ScNbGe2 (space group Pmn21), +0.75% biaxial strain parallel to (100) by PBE → longest Sc–neighbour distance in the first coordination sphere 3.102 Å, strain perpendicular to the (100) plane -0.647 %
YSc2InN4 (space group Cm), uniaxial [100] strain of +0.5% by PBEsol → longest Sc–neighbour distance in the first coordination sphere 2.376 Å, average transverse strain -0.102 %
ordered Sc0.75Al0.25N (space group Pm), uniaxial [100] strain of +2% by PBE → longest Sc–neighbour distance in the first coordination sphere 2.423 Å, average transverse strain -0.555 %
Y3Sc2InN6 (space group P2/m), +0.75% uniaxial strain along [100] by PBEsol → longest Sc–neighbour distance in the first coordination sphere 2.378 Å, average transverse strain -0.162 %
monoclinic sodium hexafluoroscandate, -1% biaxial strain parallel to (001) by PBEsol → longest Sc–neighbour distance in the first coordination sphere 2.025 Å, strain perpendicular to the (001) plane 0.871 %
YSc6InN8 (space group C2/m), under 6 GPa pressure by PBE → longest Sc–neighbour distance in the first coordination sphere 2.308 Å, ΔV/V0 -2.977 %
perovskite gadolinium scandate by PBE → longest Sc–neighbour distance in the first coordination sphere 2.141 Å
La2ScLuO6 (space group Pm), uniaxial [001] strain of -0.5% by PBE → longest Sc–neighbour distance in the first coordination sphere 2.049 Å, average transverse strain 0.158 %
ordered Sc0.5Ga0.5N (space group Cm), -1.5% biaxial strain parallel to (001) by LDA → longest Sc–neighbour distance in the first coordination sphere 2.130 Å, strain perpendicular to the (001) plane 1.072 %
YScInN3 (space group C2/m), under 8 GPa pressure by r2SCAN → longest Sc–neighbour distance in the first coordination sphere 2.339 Å, ΔV/V0 -3.932 %
ordered Ga0.5ScAl0.5BN3 (space group Cm), uniaxial [100] strain of -1% by PBE → longest Sc–neighbour distance in the first coordination sphere 2.584 Å, average transverse strain 0.251 %
Sc2O3 (scandium oxide) (space group C2/m), uniaxial [001] strain of -1.2% by r2SCAN → longest Sc–neighbour distance in the first coordination sphere 2.363 Å, average transverse strain 0.276 %
YScSi2O7 (space group C2), +2.4% biaxial strain parallel to (001) by r2SCAN → longest Sc–neighbour distance in the first coordination sphere 2.149 Å, strain perpendicular to the (001) plane -2.513 %
YScSb4 (space group Amm2), -3.6% biaxial strain parallel to (100) by PBE → longest Sc–neighbour distance in the first coordination sphere 3.242 Å
Sc2In3AlN6 (space group Cm), -1.2% biaxial strain parallel to (001) by PBE → longest Sc–neighbour distance in the first coordination sphere 2.328 Å, strain perpendicular to the (001) plane 1.100 %
Sc5AlN6 (space group C2/m), +1.6% biaxial strain parallel to (001) by PBE → longest Sc–neighbour distance in the first coordination sphere 2.297 Å, strain perpendicular to the (001) plane -1.027 %